DFT results

| formula | case | functional | remark | thermochemical threshold energy at 0 K [eV] |
|---|---|---|---|---|
| gas-phase ion-pair formation e⁻ + Htriaz → CH3CHNNNHCH(CH3)2⁺ + CH3⁻ + e⁻ | parent molecule: 1,3-diisopropyltriazene | B2GP-PLYP-D3(BJ)//ωB97X-D3(BJ) | not checked against measurements | 9.11 |
| the gas-phase dissociative ionization e⁻ + Al(OMe) → Al⁺ + OCH3 + 2 e⁻ | - | ωB97M-V//ωB97X-D3(BJ) | not checked against measurements | 10.73 |